Simulation summary

GGA-PBEsol predicts that Co (cobalt) in P63/mmc ((0001)[1-100] shear loading, all other σ_ij = 0) has a minimum eigenvalue of the acoustic tensor at 8.8% shear strain of 30.6 GPa.